Calculated properties

At the PBEsol level, NaAgZnSiTe4 (I-4) shows a bulk modulus of 37 GPa.
At the PBEsol level, AuCuBeSiSe$_{4}$ (I$\bar{4}$, No. 82) shows a bulk modulus of 74 GPa.
At the HSE06 level, Hf3TaCN3 (Pmmm) shows a bulk modulus of 294 GPa.
According to PBEsol, TiNbMoAl (P4mm) has a bulk modulus of 163 GPa.